{"formula": "Si (silicon)", "case": "(As_Si + F_i) complex, charge +1, spin 1/2, about Cs symmetry, nucleus: Si with 4 Si at 2.34 to 2.35 Å, 5.59 Å from the atom with the most spin", "xc": "r²SCAN on HSE06 geometries", "remark": "this charge is never the stable one; probably depends on the cell's size; the isotropic part lacks core polarization", "isotropic ²⁹Si hyperfine parameter A_iso [MHz]": -19.4, "silicon-29 dipolar hyperfine coupling constant (A∥ − A_iso)/2 [MHz]": -1.20}